Simulation summary

crystal  symmetry  theory  result
BaSrCa2Au4  R-3m  DFT (r2SCAN)  plasma energy ħω_p 3.70 eV; rms electron group velocity at EF 5.15 ×10⁵ m/s; ρ0 × λ 19.9 ×10⁻¹⁶ Ω m²; ħω_p,min 3.11 eV; ωp,max 3.97 eV; figure of merit ρλ along the optimal transport axis 17.2 ×10⁻¹⁶ Ω m²
Fr3Sb2Br9  P-3m1, #164  r2SCAN+rVV10  electron occupation of the 5s subshell per antimony atom 1.9; antimony 5s band centre (filled states only, valence band top at zero) -7.97 eV; electron occupation of the 5p subshell per antimony atom 2.2; electron occupation of the 4p subshell per bromine atom 5.5; bromine 4p band centre (filled states only, valence band top at zero) -2.35 eV
FrPaZrTe5  Pmma  r2SCAN+rVV10  centre of gravity of the occupied Te 5s states with respect to the Fermi energy -11.18 eV; electron occupation of the 5p subshell per tellurium atom 4.3; centre of gravity of the occupied Te 5p states with respect to the Fermi energy -2.73 eV
Sc6Ge2SbS3  C2/m, #12  DFT (r2SCAN)  average atomic basin volume of scandium from Bader analysis 11.3 Å3; average atomic basin volume of germanium from Bader analysis 30.1 Å3; average atomic basin volume of antimony from Bader analysis 34.0 Å3; average atomic basin volume of sulfur from Bader analysis 26.8 Å3